First-principles data

Compound	Symmetry	System	Functional	Remark	Result
Ag1 As1 Ba1 Sr1	No. 216	-	DFT-r2SCAN	-	CBM effective mass 0.14 m_e
F6 Fe1 Ge2	No. 2	(001) plane strained biaxially by -3%	optPBE-vdW	-	total magnetic moment per atom 0.44 μB per atom
Au1 Cd2 In1 Se4	No. 8	-	SOGGA	-	formation enthalpy -0.35 eV atom⁻¹
VSCl	C2/m	-1.6% uniaxial strain along [010]	rev-vdW-DF2	-	ΔE vs. the undeformed cell 2.006 meV/atom; longitudinal stress in uniaxial tension (+) or compression (−) -1.760 GPa
Pb3O4	Pbam	-	r2SCAN+rVV10	-	CBM effective mass 0.54 m_e
Ag2 As4 Cd2 La1 Sc1	No. 156	lattice parameters set to LaScAg2Cd2P4 values	DFT-r2SCAN	-	hole effective mass (harmonic mean over directions) 0.165 m_e
Ir1 K1 Te2	No. 164	-	DFT-PBEsol	without LO-TO splitting	highest-frequency Γ mode without LO–TO splitting 184 cm⁻¹
In8Al	I4/mmm	-	DFT-PBEsol	-	lowest Γ-point phonon frequency excluding acoustic modes (imaginary reported as negative) 22.75 cm⁻¹